1. single Ag atom adsorbed on Ru(0001) at a biaxial strain of −1.5%: r²SCAN+rVV10 (remark: the program warned about an electronic state) distance to the closest Ru atom at the energetically most favorable site 2.73 Å, height h at the preferred adsorption site, above the top atom of the clean surface 2.24 Å, Bader charge at the preferred adsorption site 0.06 e, adatom local spin magnetic moment, magnitude, by Hirshfeld analysis at the energetically most favourable site 0.00 μB, energy cost of moving from the fcc to the hcp hollow 0.000 eV